Computed values

1. PbCdSe$_{2}$ (No. 8): AM05 (remark: doubtful) electron effective mass 0.68 electron masses
2. Sr2MoWO8 (I-4), on the lattice of Ba2MoWO8: PBE calculated band gap 3.96 eV
3. wurtzite cadmium selenide (No. 186), -1.5% uniaxial strain along [11-20]: HSE06@PBE calculated band gap 1.48 eV; vs experiment: unstrained CdSe (hexagonal, P63mc): band gap 1.7 eV
4. CsLaHf$_{2}$O$_{6}$ (No. 123): MACE-MPA-0 (machine-learned potential) bulk modulus 169 GPa